TaNbO4 (Pmn21); SevenNet-0 (machine-learned potential); shear modulus (Hill average) 67.57 GPa; Young's modulus (Hill average) 181.7 GPa; Poisson's ratio (Hill average) 0.344; longitudinal speed of sound in a polycrystal 6.082 km/s; transverse speed of sound in a polycrystal 2.963 km/s; elastic Debye temperature 431.1 K
Hf2LaZr (Pmm2); PET-OMat-S (machine-learned potential); shear modulus (Hill average) 32.91 GPa; Young's modulus (Hill average) 84.35 GPa; Poisson's ratio (Hill average) 0.281; longitudinal speed of sound in a polycrystal 3.358 km/s; transverse speed of sound in a polycrystal 1.852 km/s; elastic Debye temperature 209.0 K
RbF (rubidium fluoride) (Fm-3m); MACE-MPA-0+D3(BJ) (machine-learned potential); shear modulus (Hill average) 13.52 GPa; Young's modulus (Hill average) 34.55 GPa; elastic constant C11 57.46 GPa; elastic constant C12 10.14 GPa; elastic constant C44 9.13 GPa; Poisson's ratio (Hill average) 0.278 [lab value: shear modulus = 13 GPa (rocksalt), Young's modulus = 33.35 GPa (NaCl structure, polycrystal, 298 K, Voigt-Reuss-Hill average of single-crystal constants, from single-crystal elastic constants), C11 = 57 GPa (rock salt, single crystal), C12 = 13.95 GPa (300 K), C44 = 9.65 GPa, Poisson's ratio = 0.299 (NaCl structure, polycrystal, 298 K, Voigt-Reuss-Hill average of single-crystal constants, from single-crystal elastic constants)]
Ga3Li (Pm-3m); MACE-MPA-0 (machine-learned potential); shear modulus (Hill average) 14.95 GPa; Young's modulus (Hill average) 40.06 GPa; elastic constant C11 62.67 GPa; elastic constant C12 31.13 GPa; elastic constant C44 14.43 GPa; Poisson's ratio (Hill average) 0.340
CoMnNi6 (Pmm2); MEAM (force field); shear modulus (Hill average) 82.92 GPa; Young's modulus (Hill average) 216.7 GPa; Poisson's ratio (Hill average) 0.307; longitudinal speed of sound in a polycrystal 5.862 km/s; transverse speed of sound in a polycrystal 3.095 km/s; elastic Debye temperature 460.8 K
AlGa3P3Sb (R3m); PET-OMAD-S (machine-learned potential); shear modulus (Hill average) 39.57 GPa; Young's modulus (Hill average) 99.93 GPa; elastic constant C11 130.9 GPa; elastic constant C12 45.06 GPa; elastic constant C13 35.34 GPa; elastic constant C33 138.9 GPa
CsF2IPb (P4/mmm); SevenNet-l3i5 (machine-learned potential); shear modulus (Hill average) 11.46 GPa; Young's modulus (Hill average) 29.88 GPa; elastic constant C11 50.93 GPa; elastic constant C12 28.14 GPa; elastic constant C13 7.32 GPa; elastic constant C33 45.83 GPa
CaO6SrZr2 (Fm-3m); MACE-MPA-0 (machine-learned potential); shear modulus (Hill average) 84.49 GPa; Young's modulus (Hill average) 215.4 GPa; elastic constant C11 322.2 GPa; elastic constant C12 77.72 GPa; elastic constant C44 65.73 GPa; Poisson's ratio (Hill average) 0.275
B2 GaRu (Pm-3m); PET-MAD-S 1.6 (machine-learned potential); shear modulus (Hill average) 76.90 GPa; Young's modulus (Hill average) 202.9 GPa; elastic constant C11 278.1 GPa; elastic constant C12 141.3 GPa; elastic constant C44 83.18 GPa; Poisson's ratio (Hill average) 0.319
B1 indium mononitride, with the lattice vectors of ZrN; AM05; shear modulus (Hill average) 123.2 GPa; Young's modulus (Hill average) 315.2 GPa; elastic constant C11 390.3 GPa; elastic constant C12 161.8 GPa; elastic constant C44 129.6 GPa
CoRhAl2 (P4/mmm); PET-OMat-S (machine-learned potential); shear modulus (Hill average) 86.72 GPa; Young's modulus (Hill average) 224.0 GPa; elastic constant C11 315.2 GPa; elastic constant C12 77.01 GPa; elastic constant C13 144.8 GPa; elastic constant C33 250.4 GPa
BaSr2Hf3O9 (P-3m1); SevenNet-0 (machine-learned potential); shear modulus (Hill average) 94.31 GPa; Young's modulus (Hill average) 237.8 GPa; elastic constant C11 288.7 GPa; elastic constant C12 100.4 GPa; elastic constant C13 108.9 GPa; elastic constant C33 275.6 GPa
AgBi4LiNd2 (P-4m2); PET-OMat-S (machine-learned potential); shear modulus (Hill average) 25.18 GPa; Young's modulus (Hill average) 64.49 GPa; elastic constant C11 87.63 GPa; elastic constant C12 38.83 GPa; elastic constant C13 37.53 GPa; elastic constant C33 53.45 GPa
AlAs2In2Sb (Imm2), with the lattice vectors of In2GaSbAs2; DFT (PBEsol); shear modulus (Hill average) 27.72 GPa; Young's modulus (Hill average) 71.41 GPa; Poisson's ratio (Hill average) 0.288; longitudinal speed of sound in a polycrystal 4.244 km/s; transverse speed of sound in a polycrystal 2.316 km/s; elastic Debye temperature 252.4 K
zinc-blende aluminum monophosphide; GFN1-xTB (tight binding); shear modulus (Hill average) 37.99 GPa; Young's modulus (Hill average) 96.70 GPa; elastic constant C11 104.1 GPa; elastic constant C12 54.30 GPa; elastic constant C44 50.46 GPa; Poisson's ratio (Hill average) 0.273
4H-carborundum, starting from the P63mc structure; PET-OMAD-S (machine-learned potential); shear modulus (Hill average) 177.1 GPa; Young's modulus (Hill average) 415.9 GPa; elastic constant C11 473.3 GPa; elastic constant C12 112.4 GPa; elastic constant C13 53.45 GPa; elastic constant C33 530.5 GPa [lab value: Young's modulus = 440 GPa (4-layer polytype, ceramic, mixed 4H/6H, powder with 0.22 wt% O, 3.19 g/cm3), C11 = 502 GPa (hexagonal (4H, 6H), single crystal, one value given for both 4H and 6H), C12 = 95 GPa (hexagonal (4H, 6H), single crystal, one value given for both 4H and 6H), C13 = 56 GPa (hexagonal (4H, 6H), single crystal, one value given for both 4H and 6H), C33 = 565 GPa (hexagonal (4H, 6H), single crystal, one value given for both 4H and 6H); SiC (α (mainly 6H), P63mc): shear modulus = 195 GPa (ceramic, hot-pressed, Al-based sintering aid, ultrasonic wave speeds)]